| Formula | Space group | Case | Functional | Result |
|---|---|---|---|---|
| rhombohedral Ca6SnTe7F42 | R3 | - | r2SCAN | density 3.33 g/cm³; energy above competing phases 101 meV/atom; cohesive energy 4.03 eV/atom |
| cubic Laves phase HfZn2 | - | - | r2SCAN | density 10.64 g/cm³; energy above competing phases -43 meV/atom; cohesive energy 3.41 eV/atom; states at Fermi level 0.45 per eV per atom |
| orthorhombic HfZn | Cmcm | - | PBEsol | density 11.43 g/cm³; energy above competing phases 25 meV/atom; states at Fermi level 0.87 per eV per atom |
| monoclinic YbTi8O6 | P2/m | - | r2SCAN | density 5.65 g/cm³; energy above competing phases 51 meV/atom; cohesive energy 6.09 eV/atom; states at Fermi level 0.48 per eV per atom |
| tetragonal LaMnSi | P4/nmm | - | r2SCAN | density 5.54 g/cm³; energy above competing phases -43 meV/atom; cohesive energy 4.55 eV/atom |
| monoclinic Rb6PtAu5SnSb3 | Pm | - | r2SCAN+rVV10 | density 6.97 g/cm³; cohesive energy 3.04 eV/atom |
| monoclinic LiYGeS3 | P21/m | - | r2SCAN+rVV10 | density 3.17 g/cm³; cohesive energy 4.65 eV/atom |
| MgPt2Te2 | R-3m | - | r2SCAN | density 10.26 g/cm³; energy above competing phases 192 meV/atom; cohesive energy 3.97 eV/atom; states at Fermi level 0.33 per eV per atom |
| PdAl2 | I4/mmm | - | r2SCAN | density 5.95 g/cm³; energy above competing phases 83 meV/atom; cohesive energy 4.35 eV/atom; states at Fermi level 0.21 per eV per atom |
| orthorhombic Mo3O8(NO3)2 | Imm2 | - | rev-vdW-DF2 | density 3.90 g/cm³; energy above competing phases 43 meV/atom |
| rhombohedral TlBaBiWO6 | R3 | - | r2SCAN | density 8.81 g/cm³; energy above competing phases 86 meV/atom; cohesive energy 5.21 eV/atom |
| Rb2ZnSnO4 | Pca21 | - | r2SCAN | density 4.85 g/cm³; energy above competing phases 36 meV/atom; cohesive energy 3.87 eV/atom |
| Ti2SiC MAX phase | - | - | r2SCAN | density 4.39 g/cm³; energy above competing phases 34 meV/atom; cohesive energy 6.27 eV/atom; states at Fermi level 0.36 per eV per atom |
| CuGeTeO6 | C2 | - | r2SCAN | density 6.15 g/cm³; energy above competing phases 40 meV/atom; cohesive energy 4.19 eV/atom |
| tetragonal Ag2HgSnTe4 | P-42m | - | r2SCAN+rVV10 | density 6.51 g/cm³; energy above competing phases 29 meV/atom; cohesive energy 2.70 eV/atom; states at Fermi level 0.08 per eV per atom |
| Mg2CdTe3 | P42/mmc | - | r2SCAN+rVV10 | density 3.58 g/cm³; energy above competing phases 147 meV/atom; cohesive energy 2.79 eV/atom |
| monoclinic Pb2YNbO6 | C2/c | - | r2SCAN | density 7.92 g/cm³; energy above competing phases 59 meV/atom; cohesive energy 5.82 eV/atom |
| orthorhombic Ti7V2B6C5 | Cmmm | - | r2SCAN | density 4.91 g/cm³; energy above competing phases 38 meV/atom; cohesive energy 6.84 eV/atom; states at Fermi level 0.30 per eV per atom |
| hexagonal Pd6Ge2Bi | P-62m | - | r2SCAN+rVV10 | density 11.43 g/cm³; energy above competing phases 10 meV/atom; cohesive energy 4.59 eV/atom; states at Fermi level 0.17 per eV per atom |
| tetragonal Sc4ZrN5 | I4/mmm | - | PBEsol | density 5.03 g/cm³; energy above competing phases 9 meV/atom; states at Fermi level 0.13 per eV per atom |
| monoclinic LaAcCu4 | C2/m | - | r2SCAN | density 7.96 g/cm³; cohesive energy 4.02 eV/atom; states at Fermi level 0.525 per eV per atom |
| tetragonal Ti3V2Re4Pd | P4/mmm | - | r2SCAN | density 12.51 g/cm³; energy above competing phases 44 meV/atom; cohesive energy 6.24 eV/atom; states at Fermi level 0.44 per eV per atom |
| tetragonal NaMoNi4Cu2 | I-4m2 | - | r2SCAN | density 6.83 g/cm³; energy above competing phases 102 meV/atom; cohesive energy 4.06 eV/atom; states at Fermi level 0.68 per eV per atom |
| triclinic Zn16ReP7N24 | P1 | spin-unpolarized | r2SCANh | density 5.80 g/cm³ |